Cu diffusion along the coincidence interface of Ru(0001) with Si-terminated 3C-SiC(111), matched at 4:3 surface cells, rotated by 30°, SiC strained by 1.4% and 1.4% | DFT (PBEsol) (remark: the same calculation in r2SCAN missed its lab check; an idealized interface) | energy penalty for substitutional occupancy by Cu relative to its most stable state there: 0.00 eV | energy difference between the substitutional Cu–vacancy pair on Ru sites and the most stable state of Cu there: 1.90 eV